Within r²SCAN+U, Co2FeGeO6 [R3] is found to have a critical temperature for antiferromagnetic order of 111 K, a mean-field ordering temperature of 146 K, a Curie–Weiss temperature of 8.5 K, a magnon energy bandwidth of 24 meV, a highest magnon speed of 5.0 km s⁻¹ and a minimum spin-wave velocity of 4.0 km s⁻¹.